DFT results

A N vacancy complexed with a substitutional Zn impurity at the Al site (V_N–Zn_Al) in wurtzite aluminum nitride in P6_3mc (charge -1, spin 1/2, about Cs symmetry, nucleus: Al with 4 N at 1.87 to 1.89 Å, 3.05 Å from the atom with the most spin) was studied in DD-PBE0 on HSE06 geometries, where its ²⁷Al nuclear quadrupole coupling constant (NQCC) equals 0.71 MHz and its spin density integrated over the atom's Voronoi cell equals 0.008 electrons.
A substitutional Os impurity at the Al site (Os_Al) in sapphire (alumina) (charge +1, spin 1, about C1 symmetry, nucleus: Al with 6 O at 1.83 to 2.00 Å, 2.87 Å from the atom with the most spin) was studied in HSE (remark: not fully relaxed), where its ²⁷Al nuclear quadrupole coupling constant (NQCC) equals -2.70 MHz, its electric field gradient asymmetry parameter equals 0.40, its spin density integrated over the atom's Voronoi cell equals 0.004 electrons, its l = 0 projected spin population in the atom's PAW sphere equals 0.002 electrons and its p-projected spin magnetization within the atom's PAW sphere equals 0.001 electrons.